{"formula": "cubic GaSb", "case": "temperature: 600, bands: hse06, carriers: electrons, doping: 19", "xc": "strained cells' levels (r2SCAN, without spin-orbit coupling)", "conduction-band deformation potential [eV]": 7.9}
{"formula": "CdZnAs2", "sg": "Pca21", "xc": "r2SCAN+rVV10", "theoretical band gap E_g [eV]": 0.41}
{"formula": "ilmenite-type SnZnO₃", "xc": "r²SCAN", "mass density [g cm⁻³]": 6.76, "ΔE vs. competing phases [meV/atom]": 55, "atomization energy per atom [eV atom⁻¹]": 4.37}
{"formula": "Ir₅In₃S₁₂", "sg": "No. 15", "xc": "HSE", "theoretical E_g (direct) [eV]": 1.54}
{"formula": "WTaHfB₂", "sg": "No. 136", "xc": "r²SCAN", "formation energy per atom [eV atom⁻¹]": -0.70}
{"formula": "double perovskite NbAlSr₂O₆", "case": "gap: G0W0, wavelength: 193, period: 100, width: 30, height: 150", "xc": "r2SCAN with the gap of G0W0@r2SCAN, with independent particles", "refractive index n of the film at 193 nm": 3.05, "optical constant k of the film at 193 nm": 0.99}
{"formula": "PdKRbP₂ (110)", "sg": "No. 63", "xc": "r2SCAN+rVV10", "surface energy per unit area [J/m^2]": 0.38}
{"formula": "Cs8ZnIn10", "sg": "P4/nnc", "xc": "r²SCAN", "average volume per atom [Å³/atom]": 46.8}
{"formula": "Mg5Zn(NO3)(OH)7F4", "sg": "P21", "xc": "HSE", "theoretical E_g (direct) [eV]": 4.17}
{"formula": "GaIn₂Mg₃As₃Se₃", "sg": "No. 6", "xc": "r²SCAN", "K_0 [GPa]": 54}
{"formula": "Mg3HgAs16", "sg": "C2", "xc": "r²SCAN", "mass density [g cm⁻³]": 5.13, "ΔE vs. competing phases [meV/atom]": 20, "atomization energy per atom [eV atom⁻¹]": 2.79}
{"formula": "Nd₂Ca₂O₃N", "sg": "No. 166", "xc": "r²SCAN", "formation energy per atom [eV atom⁻¹]": -2.77}
{"formula": "CuHfSi₂", "sg": "No. 129", "xc": "GGA-PBEsol", "K_0 [GPa]": 146}
{"formula": "InCdHgAgS₄", "sg": "No. 82", "xc": "r2SCAN+rVV10", "average volume per atom [Å³/atom]": 24.8}
{"formula": "BiSnPtIr₂Hf₂ScTe", "sg": "No. 44", "xc": "r²SCAN", "average volume per atom [Å³/atom]": 21.5}
{"formula": "VLaO₂F", "sg": "No. 62", "xc": "r2SCAN+U", "mass density [g cm⁻³]": 6.03, "ΔE vs. competing phases [meV/atom]": 139}
{"formula": "SnO₂", "sg": "No. 136", "case": "temperature: 300", "xc": "Boltzmann equation in PET-MAD, on a structure that the potential relaxed and DFT didn't", "mean LTC at 300 K (phonon Boltzmann equation, machine-learned force field) [W/m·K]": 44.96, "phonon thermal conductivity in the direction of highest conductivity at 300 K from Boltzmann transport calculations with an ML potential [W/m·K]": 59.67, "lattice thermal conductivity along the least conductive direction at 300 K (BTE, machine-learned potential) [W/m·K]": 37.61, "κ_L,max/κ_L,min at 300 K (MLIP, BTE)": 1.59, "κ_L,avg (300 K, isotopically pure, BTE, MLIP) [W/m·K]": 47.68, "phonon ⟨Γ/ω⟩ at 300 K (MLIP, BTE) [%]": 0.67, "lab value": "thermal conductivity 0.295 W/(cm K), or 29.5 W/(m K) (ceramic, 314.6 K, 98 wt% SnO2, bulk density 6.62 g/cm3)"}
{"formula": "LuYB2O6", "sg": "C2/m", "xc": "r2SCAN0", "theoretical E_g (direct) [eV]": 8.34, "mass density [g cm⁻³]": 6.01, "ΔE vs. competing phases [meV/atom]": 2}
{"formula": "Cu₃Ni", "sg": "No. 221", "xc": "linear response in r2SCAN", "EPC constant λ": 0.10}
{"formula": "NiSnGe2O7", "sg": "P1", "xc": "r2SCAN+U", "average volume per atom [Å³/atom]": 12.0}
{"formula": "ZrI₂", "sg": "No. 194", "xc": "r²SCAN", "electronic contribution to the dielectric constant from r2SCAN": 11.66}
{"formula": "Au₃Cs₄Cl", "sg": "No. 139", "xc": "Boltzmann transport at a constant relaxation time (r2SCAN's bands fitted to HSE06's, with spin-orbit coupling)", "power factor S²σ at optimal electron doping at 600 K for a relaxation time of 10 fs [μW/(cm K²)]": 15.7, "n-type PF_max (best axis, 600 K, τ = 10 fs) [μW/(cm K²)]": 23.1, "p-type power factor maximised over carrier concentration at 600 K for a 10 fs scattering time [μW/(cm K²)]": 27.8, "maximum p-type power factor along the best axis at 600 K (τ = 10 fs) [μW/(cm K²)]": 36.0, "electron conductivity effective mass at n = 10²¹ cm⁻³ and 600 K [m_e]": 0.76, "n-type Seebeck coefficient S (CRTA, n = 10²¹ cm⁻³, T = 600 K) [μV K⁻¹]": -58}
{"formula": "Ag₂CsAs", "sg": "No. 141", "xc": "HSE06+D3", "formation energy per atom [eV atom⁻¹]": -0.09}
{"formula": "BeNH", "sg": "No. 31", "xc": "HSE", "theoretical E_g (direct) [eV]": 5.24}
{"formula": "Y₇O₆F₉", "sg": "No. 7", "xc": "HSE", "theoretical band gap E_g [eV]": 6.54}
{"formula": "Ga₆AgY", "sg": "No. 123", "xc": "r²SCAN", "highest Γ-point phonon frequency without LO–TO splitting [cm⁻¹]": 267, "lowest optical phonon frequency [cm⁻¹]": -22}
{"formula": "GaPd₅I₂", "sg": "No. 139", "xc": "r²SCAN", "mass density [g cm⁻³]": 8.31, "ΔE vs. competing phases [meV/atom]": 10, "atomization energy per atom [eV atom⁻¹]": 3.59, "N(E_F) [per eV per atom]": 0.25}
{"formula": "anatase TiO2", "sg": "I41/amd", "xc": "HSE06 with spin-orbit coupling where it matters, at 300 K", "electron density-of-states effective mass (HSE06) [m_e]": 0.88}
{"formula": "NbGe", "sg": "No. 62", "xc": "r²SCAN", "total magnetic moment per atom [μB per atom]": 0.00}
{"formula": "Al₂ZnSe₃", "sg": "No. 156", "xc": "r2SCAN with independent particles and HSE06's gap, at 589 nm", "Δn at 589 nm (for hν < direct E_g)": 0.239, "sub-direct-gap refractive index n(589 nm)": 2.82}
{"formula": "Bi₂Ba₄O", "sg": "No. 107", "xc": "r2SCAN+rVV10", "formation energy per atom [eV atom⁻¹]": -1.73}
{"formula": "ZnSb₂", "sg": "No. 96", "xc": "r²SCAN", "theoretical band gap E_g [eV]": 0.37}